Compound	Space group	System	Theory	Remark	Computed electronic band gap [eV]	experimental value
ordered Cd0.5Hg0.5O	R-3m	-	HSE06	-	1.99	-
KAlSe2	R-3m	-	PBEsol	-	1.81	-
In3Ge2Bi2	C2/m	-	PBEsol	-	0.00	-
CaCu2SiSe2Te2	C2	-	PBEsol	doubtful: it relaxed to a cell whose proportions differ from the given one's by over 8%	0.48	-
double perovskite Sr2AlTaO6	-	-	HSE06	-	5.23	-
YRuZnSi2	I-4m2	-	HSE06	-	0.00	-
ZrSn2S3Se3	P3m1	+1% biaxial strain in the (0001) plane	r2SCAN+D3(BJ)-ATM	-	0.90	-
GaAlS2Se	Cm	+1% biaxial strain in the (100) plane	HSE06	-	2.90	-
hexagonal Na3P	P63/mmc	-	HSE06@PBE	-	1.11	-
LiCdSeI	R3m	-	evGW0@r2SCAN	-	2.86	-
ZrMo2CN2	I4mm	-	r2SCAN	-	0.00	-
ZrTiAu	I4mm	on the lattice of ZrTiPd	LDA	-	0.00	-
Cu2SiO3	Cmc2_1	+1.6% biaxial strain in the (100) plane, other dimensions held	PBEsol+D3	-	1.09	-
Li4BaAs2	R-3m	-	GW (G0W0 from PBEsol)	-	1.24	-
Mg2Si2PSbAs2	C2	-	r2SCAN	-	1.27	-
RhPt5	Cmmm	-	HSE06	-	0.00	-
ordered Cd0.75Zn0.25S0.75Te0.25	R3m	-	evGW0@r2SCAN	-	1.79	-
Cs2NaInI4	P2/m	+3% biaxial strain in the (001) plane	r2SCANh	-	3.49	-
HfTiCSb	P-6m2	on the lattice of HfZrCSb	HSE06	-	0.00	-
MgCdPb2P4	I-4	-	r2SCAN	-	0.31	-
beta-AuSe	-	+1% uniaxial strain along [001]	r2SCAN+D3(BJ)-ATM+SOC	doubtful: so small a gap may close between the k-points	0.04	unstrained AuSe (α, C2/m): band gap 0.6 eV (bulk)
SrCaSc2As2O2	Pm	on the lattice of SrCaSc2P2O2	HSE06	-	1.00	-
HfPtSi	F-43m	at 10 GPa	RS-DDH	-	1.70	-
phenacite-type Ge3N4	-	+1.2% shear strain between [1-100] and [11-20]	HSE06	-	3.76	-
InGaS2	P21/m	+1.6% biaxial strain in the (010) plane	r2SCANh	-	1.71	-
half-Heusler TaRhSn	-	+3% biaxial strain in the (001) plane	PBE0	-	2.02	-
Ti4Ta4CrMo	P-1	-3.6% biaxial strain in the (001) plane, other dimensions held	HSE06	-	0.00	-
TaRuBi	F-43m	-	PBEsol+DMFT	-	0.48	-
TiWGeSi3	C2	-	r2SCAN	-	0.00	-
WAl	P4/mmm	on the lattice of TiAl	HSE06	-	0.00	-
CaPtFeSi2	I-4m2	-	r2SCAN	-	0.00	-
AgGaSe2	R-3m	on the lattice of AgAlSe2	LDA	-	0.00	unstrained AgGaSe2 (chalcopyrite, I-42d): band gap 1.8 eV (298 K, direct)